Calculated properties

HISS run on m-HfO2, Co interstitial (Co_i), net spin 1 μB at charge -2 and 0 μB at charge -3 (remark: one charge is never the lowest (negative U); may be a broken-symmetry spin state; such values missed their lab check) finished: relaxation energy (charge -2, from the geometry of charge -3) = 0.89 eV, Huang Rhys factor (charge -2, from the geometry of charge -3) = 28, effective phonon energy (charge -2, along the -2/-3 configuration coordinate) = 24 meV, relaxation energy (charge -3, from the geometry of charge -2) = 0.88 eV, Huang Rhys factor (charge -3, from the geometry of charge -2) = 27, effective phonon energy (charge -3, along the -2/-3 configuration coordinate) = 25 meV
HSE06 run on β-Si3N4, Rh atom occupying a Si lattice site (Rh_Si), net spin 0 μB at charge -3 and 1 μB at charge -4 (remark: one charge is never the lowest (negative U); the spin is unsure; an unsure charge correction; such values missed their lab check) finished: relaxation energy (charge -3, from the geometry of charge -4) = 1.10 eV, Huang Rhys factor (charge -3, from the geometry of charge -4) = 29, effective phonon energy (charge -3, along the -3/-4 configuration coordinate) = 33 meV, relaxation energy (charge -4, from the geometry of charge -3) = 0.93 eV, Huang Rhys factor (charge -4, from the geometry of charge -3) = 28, effective phonon energy (charge -4, along the -3/-4 configuration coordinate) = 27 meV
DD-r2SCAN run on diamond cubic Si (Fd-3m), interstitial Rh, net spin 2 μB at charge +1 and 1 μB at charge 0 (remark: such values missed their lab check) finished: relaxation energy (charge +1, from the geometry of charge 0) = 0.06 eV, Huang Rhys factor (charge +1, from the geometry of charge 0) = 4.1, effective phonon energy (charge +1, along the +1/0 configuration coordinate) = 15 meV, relaxation energy (charge 0, from the geometry of charge +1) = 0.03 eV, Huang Rhys factor (charge 0, from the geometry of charge +1) = 2.6, effective phonon energy (charge 0, along the +1/0 configuration coordinate) = 11 meV
r²SCAN run on alpha-quartz SiO2 (P3221), Pt atom occupying a Si lattice site (Pt_Si), net spin 1 μB at charge -3 and 0 μB at charge -4 (remark: one charge is never the lowest (negative U); an unsure charge correction; such values missed their lab check) finished: relaxation energy (charge -3, from the geometry of charge -4) = 1.28 eV, Huang Rhys factor (charge -3, from the geometry of charge -4) = 36, effective phonon energy (charge -3, along the -3/-4 configuration coordinate) = 28 meV, relaxation energy (charge -4, from the geometry of charge -3) = 1.26 eV, Huang Rhys factor (charge -4, from the geometry of charge -3) = 50, effective phonon energy (charge -4, along the -3/-4 configuration coordinate) = 20 meV